Calculated properties

formula  symmetry  case  theory  result
Fe2Ca2Ge2N  #12  -  PBEsol+DMFT  largest lasting magnetic moment of any d shell in the paramagnetic regime 0.276 Bohr magnetons; largest instantaneous d-shell moment m_inst 1.818 Bohr magnetons; ratio of the quasiparticle effective mass to the band mass 1.346
MnTiSc2Si2  #115  Fe(Mn) center, 1 of 4 replaced  PBEsol+DMFT  largest lasting magnetic moment of any d shell in the paramagnetic regime 1.894 Bohr magnetons; largest instantaneous d-shell moment m_inst 2.654 Bohr magnetons
CoNiRu2Cu3  Imm2  -  PBEsol+DMFT  largest lasting magnetic moment of any d shell in the paramagnetic regime 0.635 Bohr magnetons; largest instantaneous d-shell moment m_inst 1.590 Bohr magnetons; ratio of the quasiparticle effective mass to the band mass 1.573
Cr2AgS4  I41/amd  Zn substituting for Ag, 1 in 4  PBEsol+DMFT  largest lasting magnetic moment of any d shell in the paramagnetic regime 2.958 Bohr magnetons; largest instantaneous d-shell moment m_inst 3.217 Bohr magnetons
gamma-nickel orthosilicate  -  Na(Si) center, 1 of 8 replaced  PBEsol+DMFT  largest lasting magnetic moment of any d shell in the paramagnetic regime 1.881 Bohr magnetons; largest instantaneous d-shell moment m_inst 1.913 Bohr magnetons
Mn2La2BaO7  #139  -  PBEsol+DMFT  largest lasting magnetic moment of any d shell in the paramagnetic regime 3.868 Bohr magnetons; largest instantaneous d-shell moment m_inst 3.997 Bohr magnetons
Ag3Co3Al2  Pm  -  PBEsol+DMFT  largest lasting magnetic moment of any d shell in the paramagnetic regime 1.191 Bohr magnetons; largest instantaneous d-shell moment m_inst 1.685 Bohr magnetons; ratio of the quasiparticle effective mass to the band mass 2.817
Al4FeMn  #123  -  PBEsol+DMFT  largest lasting magnetic moment of any d shell in the paramagnetic regime 1.048 Bohr magnetons; largest instantaneous d-shell moment m_inst 2.086 Bohr magnetons; ratio of the quasiparticle effective mass to the band mass 2.203